crystal  space group  functional  result
triclinic Ag₇CoF₁₂  P1̄, no. 2  r2SCAN+U  average on-site plus induced spin moment μs per Co 4 μ_B
CsErGeSe3  P21/m  r2SCAN+rVV10  enthalpy of formation -1.4 eV per atom